HgP (space group R-3m, No. 166)
functional: r2SCAN+rVV10
density-of-states mass of conduction electrons: 0.55 m_e
effective density of states for electrons at T = 300 K: 1e+19 cm^-3
energy offset of the second conduction band from the first: 0.26 eV
effective mass (holes): 0.29 m_e
in-plane hole effective mass: 0.29 m_e
m*_DOS,h: 1.1 m_e

AuMnO3 (space group P21/m, No. 11)
functional: r2SCAN+U
density-of-states mass of conduction electrons: 3.2 m_e
effective density of states for electrons at T = 300 K: 1.5e+20 cm^-3
splitting between the lowest CB and the next like-spin CB: 0.29 eV
effective mass (holes): 5.6 m_e
m*_DOS,h: 5.0 m_e
valence-band effective DOS at 300 K: 2.8e+20 cm^-3